With LDA, we obtain for a (110)-oriented surface of L10 NiFe (3.5 Å slab) a surface energy of 3.34 J/m2.
Calculations on a (100)-oriented surface of tetragonal ordered Mg$_{0.2}$Hg$_{0.8}$Te (No. 119) (9.2 Å slab) with PBEsol yield a surface energy of 0.21 J/m2.
Calculations on a (010)-oriented surface of orthorhombic TiPdSi$_2$ (No. 26) (4.8 Å slab) with r2SCAN yield a surface energy of 1.26 J/m2.
Calculations on a (101)-oriented surface of tetragonal HfO$_2$ (No. 137) (11.9 Å slab) with r2SCAN (remark: doubtful: it includes the strain energy of another functional's geometry) yield a surface energy of 1.43 J/m2.
Calculations on a (110)-oriented surface of fluorite-type PtAl$_2$ (No. 225) (6.3 Å slab) with MACE-MPA-0 (machine-learned potential) yield a surface energy of 1.14 J/m2.
Calculations on a (0001)-oriented surface of corundum-type In$_2$O$_3$ (14.8 Å slab) with r2SCAN yield a surface energy of 1.36 J/m2.
With PBEsol, we obtain for a (100)-oriented surface of tetragonal Co$_2$ZrSi$_2$ (No. 139) (3.7 Å slab) a surface energy of 2.67 J/m2.
With PBEsol, we obtain for the (010) surface of Fe4Ni (Fmmm) (7.8 Å film) a surface energy of 2.67 J/m2.
With SevenNet-l3i5 (machine-learned potential), we obtain for a (100)-oriented surface of orthorhombic ordered Zr$_{0.25}$Ti$_{0.75}$O$_2$ (No. 65) (9.7 Å slab) a surface energy of 0.72 J/m2.
Calculations on a (11$\bar{2}$0)-oriented surface of rhombohedral ordered Ga$_{0.5}$Al$_{0.5}$N (No. 166) (7.3 Å slab) with PBEsol yield a surface energy of 2.65 J/m2.
Calculations on a (110)-oriented surface of tetragonal ordered Sn$_{0.75}$Si$_{0.25}$ (No. 122) (5.6 Å slab) with SevenNet-l3i5 (machine-learned potential) yield a surface energy of 0.22 J/m2.
Calculations on a (11$\bar{2}$0)-oriented surface of rhombohedral MgCu$_3$ (No. 166) (6.8 Å slab) with EAM (force field) yield a surface energy of 0.94 J/m2.
Calculations on the (110) surface of Zr5CN4 (I4/mmm) (4.6 Å film) with SevenNet-l3i5 (machine-learned potential) yield a surface energy of 1.28 J/m2.
With r2SCAN, we obtain for a (11$\bar{2}$0)-oriented surface of NiAs-type CrTe (4.0 Å slab) (remark: doubtful: it includes the strain energy of another functional's geometry) a surface energy of 0.28 J/m2.
With PBEsol, we obtain for a (001)-oriented surface of orthorhombic Ni$_2$Cu$_3$ (No. 71) (12.4 Å slab) a surface energy of 2.03 J/m2.
With EAM (force field), we obtain for a (110)-oriented surface of orthorhombic CuAl$_7$ (No. 47) (6.8 Å slab) a surface energy of 1.00 J/m2.
Calculations on a (11$\bar{2}$0)-oriented surface of trigonal Al$_3$N$_2$As (No. 156) (9.8 Å slab) with PET-OMAD-S (machine-learned potential) yield a surface energy of 0.43 J/m2.
Calculations on a (11$\bar{2}$0)-oriented surface of rhombohedral GaAlO$_3$ (No. 148) (4.9 Å slab) with PW91 (remark: doubtful: it includes the strain energy of another functional's geometry) yield a surface energy of 1.71 J/m2.
Calculations on the (11-20) surface of MgBe2As2 (P-3m1) (11.3 Å film) with LAK (remark: doubtful: it includes the strain energy of another functional's geometry) yield a surface energy of 0.64 J/m2.
With PET-MAD-S 1.6 (machine-learned potential), we obtain for a (100)-oriented surface of monoclinic LiAg$_3$Cl$_4$ (No. 12) (12.8 Å slab) a surface energy of 0.38 J/m2.
Calculations on a (100)-oriented surface of tetragonal Ni$_3$Fe (No. 139) (5.2 Å slab) with MEAM (force field) yield a surface energy of 2.13 J/m2.
Calculations on the (11-20) surface of Cd2Zn3S3Te2 (R3m) (4.1 Å film) with SevenNet-l3i5 (machine-learned potential) yield a surface energy of 0.12 J/m2.
Calculations on the (110) surface of vacancy-ordered double perovskite Cs2PtBr6 (Fm-3m) (15.0 Å film) with BLYP (remark: doubtful: it includes the strain energy of another functional's geometry) yield a surface energy of 0.04 J/m2.
With PBE, we obtain for a (100)-oriented surface of baddeleyite-type TiO$_2$ (No. 14) (14.1 Å slab) (remark: doubtful: it includes the strain energy of another functional's geometry) a surface energy of 1.04 J/m2. Measurements on TiO2 (rutile, P42/mnm) find a mean surface energy of 2.2 J/m² (calorimetry).
With PBEsol, we obtain for the (100) surface of FeB-type TiSi (Pnma) (6.5 Å film) a surface energy of 2.57 J/m2.
With PBE, we obtain for a (11$\bar{2}$0)-oriented surface of trigonal CdHg$_2$SeTe$_2$ (No. 156) (9.2 Å slab) a surface energy of 0.12 J/m2.
Calculations on the (100) surface of tetragonal YC2 (I4/mmm) (9.1 Å film) with r2SCAN yield a surface energy of 1.35 J/m2.
With PW91, we obtain for a (100)-oriented surface of tetragonal La$_2$NiS$_4$ (No. 139) (11.7 Å slab) (remark: doubtful: it includes the strain energy of another functional's geometry) a surface energy of 0.50 J/m2.
Calculations on the (010) surface of TiGeSi (Fdd2) (4.3 Å film) with CHGNet 0.3.0 (machine-learned potential) yield a surface energy of 0.92 J/m2.
With PBE+D3, we obtain for a (001)-oriented surface of rutile GeO$_2$ (4.4 Å slab) (remark: doubtful: it includes the strain energy of another functional's geometry) a surface energy of 2.32 J/m2.
Calculations on a (010)-oriented surface of monoclinic Si$_2$GeN$_4$ (No. 11) (7.4 Å slab) with LDA (remark: doubtful: it includes the strain energy of another functional's geometry) yield a surface energy of 2.88 J/m2.
Calculations on a (11$\bar{2}$0)-oriented surface of rhombohedral Be$_3$CdS$_3$Se (No. 160) (5.4 Å slab) with PBEsol yield a surface energy of 0.38 J/m2.